Computed values

## a-SiO2, reaction Si-O + HF → Si-F + H-O of one molecule with one Si-O bond, site-averaged over 3 representative bonds
rev-vdW-DF2 on r²SCAN+rVV10 geometries results
remark: barely checked against measurements; a learned potential made the glass; probably about 0.2 eV too low, to judge by coupled cluster on molecules
energy of the activated complex relative to the free gas and the bare glass: 0.91 eV
activation energy Ea from the lowest-energy pre-reaction state at the bond: 1.25 eV